Computed values

orthorhombic lanthanum monogermanide (LaGe) (Cmcm, orthorhombic), (100) slab, 6.8-Å-thick slab by r2SCAN -> mean distance to the nearest neighbour 2.817 Å, distance between the film's outermost nuclei 4.593 Å, shortest distance between two atoms 2.523 Å
cubic RhNiAl2 (Fm-3m, cubic), (110) slab, 16.6-Å-thick slab by r2SCAN -> mean distance to the nearest neighbour 2.501 Å, distance between the film's outermost nuclei 14.70 Å, shortest distance between two atoms 2.416 Å
HfCoSi2 (Cmcm), (100) surface, 9.3 Å film by r2SCAN -> mean distance to the nearest neighbour 2.332 Å, distance between the film's outermost nuclei 7.981 Å, shortest distance between two atoms 2.107 Å
hexagonal Y4ZnC2Bi (P-6m2, hexagonal), (11-20) slab, 5.4-Å-thick slab by r2SCAN -> mean distance to the nearest neighbour 2.463 Å, distance between the film's outermost nuclei 4.328 Å, shortest distance between two atoms 2.245 Å
monoclinic LiMnF4 (P2_1/c, monoclinic), (010) slab, 7.0-Å-thick slab by HSE06 -> mean distance to the nearest neighbour 1.845 Å, distance between the film's outermost nuclei 6.640 Å, shortest distance between two atoms 1.809 Å
orthorhombic YTaIr2Sb2 (Pmn2_1, orthorhombic), (110) slab, 12.0-Å-thick slab by r2SCAN -> mean distance to the nearest neighbour 2.619 Å, distance between the film's outermost nuclei 11.29 Å, shortest distance between two atoms 2.489 Å
tetragonal PtCu2Al (I-4m2, tetragonal), (100) slab, 3.7-Å-thick slab by r2SCAN -> mean distance to the nearest neighbour 2.498 Å, distance between the film's outermost nuclei 2.157 Å, shortest distance between two atoms 2.455 Å
monoclinic Pb5CdS6 (C2/m, monoclinic), (010) slab, 18.5-Å-thick slab by r2SCAN -> mean distance to the nearest neighbour 2.791 Å, distance between the film's outermost nuclei 16.43 Å, shortest distance between two atoms 2.622 Å
orthorhombic AuBi (Fddd, orthorhombic), (001) slab, 11.6-Å-thick slab by r2SCAN -> mean distance to the nearest neighbour 2.856 Å, distance between the film's outermost nuclei 8.854 Å, shortest distance between two atoms 2.817 Å
Sc4InAl, (11-20) film, about 7 Å thick, with Ga for the outermost Al by PBEsol -> mean distance to the nearest neighbour 2.892 Å, height between the outermost atoms 5.133 Å, distance from a replaced site to the nearest atom of the rest of the film 2.702 Å
tetragonal NiCu4Al5 (P4/mmm, tetragonal), (101) slab, 5.8-Å-thick slab by r2SCAN -> mean distance to the nearest neighbour 2.465 Å, distance between the film's outermost nuclei 5.197 Å, shortest distance between two atoms 2.379 Å
orthorhombic ordered Mg0.5Cd0.5S (Pmmn, orthorhombic), (010) slab, 7.9-Å-thick slab by HSE06 -> mean distance to the nearest neighbour 2.599 Å, distance between the film's outermost nuclei 5.424 Å, shortest distance between two atoms 2.495 Å